We ran DFT-LDA on NiMgO2 (#166) and found that its magnetic moment is 0.0 μ_B/atom.
When ZnPdAu3Co3 (#99) is calculated with DFT-LDA, the magnetic moment is 0.7 μ_B/atom.
When YFeO3 (R-3c) (on the lattice of YCoO3) is calculated with DFT-LDA, the magnetic moment is 0.2 μ_B/atom.
When CrMoGe2S2 (#10) is calculated with DFT-LDA (remark: not the ground state), the magnetic moment is 0.1 μ_B/atom.